First-principles data

| compound | space group | case | method | remark | result |
|---|---|---|---|---|---|
| Ag$_{5}$Se$_{2}$Cl | C2/m | (001) in-plane biaxial strain of +2.4% | PBEsol | doubtful: it relaxed to a cell whose proportions differ from the given one's by over 8% | cell volume per atom 20.4 Å³/atom |
| SrMnWO6 | P312 | - | vdW-DF-C09 | doubtful | CBM effective mass 5.39 m₀ |
| 1T-VTe2 | P-3m1 | -0.5% uniaxial strain along [0001] | TM | - | electronic DOS in a window of about ±0.2 eV centered on the Fermi energy 0.760 states/eV per atom; average Fermi velocity 2.329 10⁵ m/s; electron spin polarization in an energy window around E$_{F}$ 54.56 %; maximum site-projected spin moment 1.208 Bohr magnetons |
| Ba$_{2}$CoCuN$_{2}$ | Pmmm | - | r²SCAN | - | density 6.114 g/cm3; mean nearest-neighbor separation 2.165 Å; lattice parameter along the a axis 3.640 Å; lattice constant b 3.792 Å; lattice constant c 8.364 Å; average distance from the Ba site to its 4 nearest neighbors 2.798 Å |
| In$_{2}$Ga$_{5}$P$_{6}$Sb | R3m | (0001) in-plane biaxial strain of +2.25% | HSE06 | - | theoretical lowest direct band-gap energy E$_{dir}$ 0.672 eV; ΔE vs. the undeformed cell 11.12 meV atom⁻¹; mean in-plane stress σ$_{∥}$ (positive = tensile) 3.442 GPa |
| Co$_{2}$Fe$_{2}$Ni$_{3}$ | Cm | - | r²SCAN | - | density 8.769 g/cm3; mean nearest-neighbor separation 2.452 Å; lattice parameter along the a axis 7.805 Å; lattice constant b 3.551 Å; lattice constant c 5.627 Å; β angle of the conventional unit cell 99.92 ° |
| Xe | P6$_{3}$/mmc | - | r2SCAN+D3(BJ) | - | direction-averaged hole mass m$_{h}$ (harmonic mean) 1.678 m₀; G$_{VRH}$ 1.84 GPa; Hill Young's modulus E$_{H}$ 4.57 GPa; elastic stiffness constant C$_{11}$ 5.66 GPa; elastic stiffness constant C$_{12}$ 2.03 GPa |
| FrAg2CuS2 | C2/m | - | PBEsol | - | formation enthalpy -0.44 eV per atom |